compound, method, log10 of the specific contact resistivity in Ω·cm²
"phosphorus replacing silicon at site 1 (surrounded by 2 Ge and 2 Si) in atomic layer 4 of sample 1 of an amorphous Ti0.62(Si,Ge)0.38 contact on Si0.5Ge0.5", "a tunnelling model on r2SCAN (VASP, unrelaxed)", -9.49
"As for Si in plane 2 (site 4, with 3 Ti and 3 Si as neighbours) at a contact of amorphous Ti0.50Si0.50 on Si, sample 17", a tunnelling model on HSE06 with spin–orbit coupling, -9.13
"Sb substituting for Si on the film side of the a-Ti0.50(Si,Ge)0.50/Si0.5Ge0.5 contact (site 6, coordinated to 4 Ti, 1 Ge and 1 Si, sample 12)", a tunnelling model on HSE06 with spin–orbit coupling, -8.48
"Al for Si in the film (site 1, with 2 Ti and 4 Si as neighbours) at a contact of amorphous Ti0.50Si0.50 on Si, sample 6", a tunnelling model on HSE06 with spin–orbit coupling, -8.49
"amorphous Ti0.33(Si,Ge)0.67 contact on Si0.5Ge0.5 (sample 4) with the Ge atom at site 1 of layer 1 (coordinated to 1 Ti, 2 Ge and 2 Si) replaced by Ga", "a tunnelling model on HSE06 (VASP, unrelaxed)", -8.76
"a-Ni0.50Si0.50/Si interface model 4 with In_Si in plane 3 (site 3, 4 Si in the first shell)", "a tunnelling model on r2SCAN (VASP, relaxed, spin orbit: False)", -9.38
"C-on-Ge defect in atomic layer 2 (site 5, next to 3 Ge and 1 Si atoms) of the Si0.5Ge0.5/amorphous Ti0.50(Si,Ge)0.50 junction, wide sample 9", "a tunnelling model on r2SCAN (our DFT code, unrelaxed)", -8.78
"Se for Si in plane 4 (site 2, with 2 Ge and 2 Si as neighbours) at a contact of amorphous Ti0.50(Si,Ge)0.50 on Si0.5Ge0.5, sample 13", "a tunnelling model on r2SCAN (VASP, relaxed)", -9.50
"a-Mo0.33Si0.67/Si interface model 3 with Sn_Si in plane 4 (site 1, 4 Si in the first shell)", "a tunnelling model on r2SCAN (VASP, relaxed, force limit: 0.01)", -8.93
substitutional Ga on Si site 6 (7 Ti neighbors) in the amorphous Ti0.50Si0.50 contact film on Si (sample 15), "a tunnelling model on r2SCAN (our DFT code, on VASP's structure)", -8.95
"In impurity with 4 germanium and 3 silicon neighbors in a cavity of the amorphous Ti0.33(Si,Ge)0.67 overlayer contacting the Si0.5Ge0.5 substrate (site 1 of sample 1)", "a tunnelling model on r2SCAN (VASP, relaxed, spin orbit: False)", -9.09
substitutional P on Si site 3 (4 Ti and 2 Si neighbors) in layer 1 of the a-Ti0.50Si0.50/Si interface (sample 7), a tunnelling model on HSE06 with spin–orbit coupling, -9.07
substitutional Sb on Si site 1 (2 Pt and 2 Si neighbors) in layer 1 of the a-Pt0.50Si0.50/Si interface (sample 2), a tunnelling model on HSE06 with spin–orbit coupling, -8.58
"a-Ti0.50Si0.50/Si contact with Si-site S in the film (wide sample #9, site #8, neighbors 5 × Ti, 3 × Si)", "a tunnelling model on r2SCAN (VASP, relaxed)", -9.13
"Sb for Si in plane 1 (site 2, with 2 Ni and 3 Si as neighbours) at a contact of amorphous Ni0.50Si0.50 on Si, sample 4", "a tunnelling model on r2SCAN (VASP, relaxed)", -9.08
"Al for Ge in plane 1 (site 4, with 2 Ni and 2 Ge as neighbours) at a contact of amorphous Ni0.50Ge0.50 on Ge, sample 3", a tunnelling model on HSE06 with spin–orbit coupling, -9.20
"a-Ti0.50Si0.50/Si interface model 9 with B_Si in plane 4 (site 1, 4 Si in the first shell)", "a tunnelling model on r2SCAN (VASP, relaxed)", -9.18
"B-on-Ge defect in atomic layer 2 (site 5, next to 3 Ge and 1 Si atoms) of the Si0.5Ge0.5/amorphous Ti0.50(Si,Ge)0.50 junction, wide sample 9", "a tunnelling model on r2SCAN (VASP, relaxed)", -9.26
"a-Ti0.50Ge0.50/Ge interface model 1 with Sb_Ge in plane 4 (site 1, 4 Ge in the first shell)", "a tunnelling model on r2SCAN (VASP, relaxed, k points: 4, spin orbit: False)", -9.60
"amorphous Ti0.33(Si,Ge)0.67 contact on Si0.5Ge0.5 (sample 4) with the Ge atom at site 4 of layer 2 (coordinated to 1 Ti, 3 Ge and 1 Si) replaced by Al", a tunnelling model on HSE06 with spin–orbit coupling, -9.05
"a-Ti0.62Si0.38/Si interface model 2 with In_Si in plane 3 (site 4, 4 Si in the first shell)", a tunnelling model on HSE06 with spin–orbit coupling, -8.91
"Sn for Ge in plane 5 (site 8, with 1 Ge and 3 Si as neighbours) at a contact of amorphous Ti0.50(Si,Ge)0.50 on Si0.5Ge0.5, wide sample 2", a tunnelling model on HSE06 with spin–orbit coupling, -8.56
"a-Ti0.50Si0.50/Si contact sample 1 with interstitial Sb in the film (site 1, neighbors: 1 Ti, 8 Si)", "a tunnelling model on r2SCAN (VASP, relaxed, spin orbit: False)", -9.34
"P_Si point defect in layer 2 of Si0.5Ge0.5/a-Ni0.50(Si,Ge)0.50 interface sample 4 (site 4, coordination environment: 1 Ni, 2 Ge, 2 Si)", "a tunnelling model on r2SCAN (our DFT code, unrelaxed)", -9.20
"arsenic replacing silicon at site 2 (surrounded by 2 Ge and 2 Si) in atomic layer 3 of sample 1 of an amorphous Ti0.62(Si,Ge)0.38 contact on Si0.5Ge0.5", "a tunnelling model on r2SCAN (VASP, unrelaxed)", -9.40
"S for Ge in plane 2 (site 4, with 1 Ti and 4 Ge as neighbours) at a contact of amorphous Ti0.50Ge0.50 on Ge, sample 1", "a tunnelling model on r2SCAN (VASP, relaxed)", -9.51
"a-Co0.50Si0.50/Si interface model 3 with P_Si in plane 4 (site 1, 4 Si in the first shell)", "a tunnelling model on r2SCAN (VASP, relaxed)", -9.52
"Se-doped a-Ti0.50Si0.50/Si contact (sample 8, dopant on Si site 7 in the film, coordination 6 Ti + 2 Si)", "a tunnelling model on r2SCAN (VASP, relaxed)", -9.22
"Sn for Si in plane 2 (site 4, with 2 Ti and 4 Si as neighbours) at a contact of amorphous Ti0.50Si0.50 on Si, sample 9", "a tunnelling model on r2SCAN (VASP, relaxed, force limit: 0.01, spin orbit: False)", -9.26
"sulfur replacing silicon at site 1 (surrounded by 3 Ge and 1 Si) in atomic layer 2 of sample 10 of an amorphous Ti0.50(Si,Ge)0.50 contact on Si0.5Ge0.5", "a tunnelling model on r2SCAN (our DFT code, unrelaxed)", -9.42
"a-Y0.33Si0.67/Si interface model 4 with As_Si in plane 1 (site 1, 4 Si in the first shell)", "a tunnelling model on r2SCAN (VASP, relaxed)", -9.20